crystal, symmetry, system, functional, result, experiment
Al4Cr, I4/m, FM ordering, DFT (PBEsol), density of states within about 0.4 eV of the Fermi energy 0.518 states/eV per atom; spin polarization ratio near the Fermi energy -8.50 %; G_VRH 28.57 GPa; VRH Young's modulus 79.36 GPa; stiffness matrix element C11 152.6 GPa; stiffness matrix element C12 108.5 GPa, -
GaCd2AgS4, Pmn21, -3.6% axial strain in the [001] direction, TASK, computed energy band gap 2.61 eV, "unstrained GaCd2AgS4 (orthorhombic, Pmn21): optical gap 2.15 eV (300 K)"
NbW2CN2, Amm2, -, DFT (LDA), density of states within about 0.2 eV of the Fermi energy 0.320 states/eV per atom, -
In2Ga2ZnCuO8, Pm, +2% uniaxial strain along [010], hybrid DFT (HSE06), largest on-site spin moment 0.770 μB, -